According to DFT-PBEsol, F_O (site 3 of 3) in ordered Sn₀.₇₅Ge₀.₂₅O₂ in #71 (1 in every 16 substituted) has a substitution energy E_sub of 0.23 eV. At the PET-OMat-S (machine-learned potential) level, Zn_In (site 3 of 4) in ordered In₀.₈Ga₀.₂Sb in #8 (1 in every 12 substituted) shows a substitution energy E_sub of 0.29 eV. At the DFT-PBE level, Ge_Si (next to 4 Pd and 2 Pt) in PtPdSi₂ in #99 (1 in every 16 substituted) shows a substitution energy E_sub of 0.36 eV. At the PET-OMat-S (machine-learned potential) level, Pb_Mo in ordered W₀.₅Mo₀.₅Pt in #25 (1 in every 8 substituted) shows a substitution energy E_sub of 2.52 eV. According to SevenNet-l3i5+D3(BJ) (machine-learned potential), Si_Ga (site 3 of 4) in ordered GaSe₀.₇₅S₀.₂₅ in #156 (1 in every 16 substituted) has a substitution energy E_sub of 0.44 eV. At the DFT (LDA) level, P_Te (next to 3 Sc) in Sc₂Ge₂Te₅ in #164 (1 in every 20 substituted) (remark: doubtful: it includes the strain energy of another functional's geometry) shows a substitution energy E_sub of 1.40 eV. According to PBEsol+D3, Zn_Ga in a sheet of ordered In₀.₅Ga₀.₅Te (1 in every 9 substituted) (remark: doubtful: it includes the strain energy of another functional's geometry) has a substitution energy E_sub of 1.06 eV. According to DFT-PBE, Ga substituting for Cu in CuCo2S4 in I41/amd (1 in 4) (remark: doubtful: it includes the strain energy of another functional's geometry) has a substitution energy E_sub of -0.68 eV. According to DFT (LDA), Se_I in β-silver iodide in #186 (1 in every 18 substituted) (remark: doubtful: it includes the strain energy of another functional's geometry) has a substitution energy E_sub of 1.36 eV. At the PW91 level, S_N (next to 6 Nb) in Nb₂WCN₂ in #156 (1 in every 8 substituted) (remark: doubtful: it includes the strain energy of another functional's geometry) shows a substitution energy E_sub of 2.19 eV. According to PET-OMAD-S (machine-learned potential), Mo_Ta in HfTaV₄ in #216 (1 in every 4 substituted) has a substitution energy E_sub of 0.11 eV. According to PET-OMat-S+D3(BJ) (machine-learned potential), Sb_Bi (site 2 of 3) in nevskite (bismuth monoselenide) (1 in every 18 substituted) has a substitution energy E_sub of 0.29 eV.